Q: What does DFT-PBEsol give for ScAgSe2 (C2/m) (on the lattice of ScAgS2)?
A: The density of states within about 0.2 eV of the Fermi level is 0.033 states/eV per atom.

Task: estimate the HSE06+D3 result for BTeF (Amm2).
Answer: lowest optical phonon at the zone centre (negative if imaginary) 51.37 cm⁻¹

Q: What does optB88-vdW give for tetragonal TiAuAg$_{2}$ (I4/mmm)?
A: The formation energy is -0.06 eV/atom.

Task: estimate the LDA (VWN) result for cubic HfTi$_{3}$CN$_{3}$ (Pm$\bar{3}$m).
Answer: density of states within about 0.2 eV of the Fermi level 0.341 states/eV per atom

Q: What does WC give for CaLa2InS (P4/mmm)?
A: The volume is 31.3 Å³/atom.

In experiments on KO (Cmce), the density is 2.4 g/cm³.
Task: estimate the DFT-r2SCAN result for hexagonal potassium peroxide (P$\bar{6}$2m).
Answer: density 2.555 g/cm³, mean distance to the nearest neighbour 2.081 Å, lattice constant a 7.007 Å, lattice constant c 5.053 Å and mean distance from the K site to its 6 nearest neighbours 2.714 Å

Task: estimate the BEEF-vdW result for orthorhombic Ti$_{3}$Mo (Cmcm).
Answer: density of states within about 0.2 eV of the Fermi level 1.498 states/eV per atom

Task: estimate the PET-MAD-S 1.6 (machine-learned potential) result for monoclinic PbSnSeTe (P2$_{1}$/m).
Answer: formation energy -0.47 eV/atom

Q: What does DFT-PBEsol give for MgNb2S6 (C2/m)?
A: The hole mass (harmonic mean over directions) is 1.219 m_e, the shear modulus (Hill average) is 11.50 GPa, the Young's modulus (Hill average) is 29.99 GPa, the Poisson's ratio (Hill average) is 0.304 and the longitudinal speed of sound in a polycrystal is 3.706 km/s.

Task: estimate the DFT-HSE06 result for LaLu3S4F4 (Imm2) (remark: doubtful: it includes the strain energy of another functional's geometry).
Answer: energy of mixing from LaSF and LuSF in the P63/mmc structure 19.10 meV/atom

Task: estimate the HISS result for Ti5Al (Cmmm).
Answer: density of states within about 0.2 eV of the Fermi level 0.776 states/eV per atom

Q: What does DFT-HSE06 give for monoclinic Nb$_{9}$Fe$_{2}$Ru (C2/m) (+1% biaxial strain in the (001) plane)?
A: The volume is 16.2 Å³/atom.

Q: What does DFT-r2SCAN give for tetragonal GaIn$_{4}$N$_{5}$ (I4/m) (remark: without LO-TO splitting)?
A: The highest zone-center phonon frequency is 553 cm-1.

Task: estimate the DFT-PBEsol result for BaBeGeO4 (Cm) (on the lattice of BaBeSiO4).
Answer: calculated smallest direct gap 4.175 eV

Q: What does evGW0@r2SCAN give for tetragonal Zn$_{4}$As$_{2}$IBr (I$\bar{4}$) (-1.6% biaxial strain in the (100) plane)?
A: The calculated smallest direct gap is 2.502 eV.

Task: estimate the evGW0@r2SCAN result for Rb2TlI3 (Immm) (+1.5% biaxial strain in the (001) plane, other dimensions held).
Answer: calculated band gap 5.74 eV